Calculations on monoclinic NbZn13 (space group C2/m) with r2SCAN yield a calculated E_g of 0.00 eV.

With r2SCAN, we obtain for monoclinic CuInZrSe3 (space group P2_1/m) a mean Bader atomic volume of copper of 13.3 Å^3, a mean Bader atomic volume of indium of 28.0 Å^3, a mean Bader atomic volume of zirconium of 13.5 Å^3 and a mean Bader atomic volume of selenium of 30.4 Å^3.

With r2SCAN, we obtain for trigonal CaLa2C (space group P-3m1) a mean Bader atomic volume of calcium of 39.9 Å^3, a mean Bader atomic volume of lanthanum of 30.8 Å^3 and a mean Bader atomic volume of carbon of 19.6 Å^3.

Calculations on orthorhombic Sr2Pb2CuFeO6 (space group Pmc2_1) with r²SCAN+U yield an electric field gradient (EFG) V_zz at copper nuclei of -10.9 ×10²¹ V/m², an electric field gradient asymmetry η at the copper nucleus of 0.15, a modulus of the copper nuclear quadrupole coupling e²Qq/h of 57.9 MHz, a highest nuclear quadrupole resonance frequency of copper of 29.1 MHz, an electric field gradient (EFG) V_zz at iron nuclei of 10.7 ×10²¹ V/m² and an electric field gradient asymmetry η at the iron nucleus of 0.06.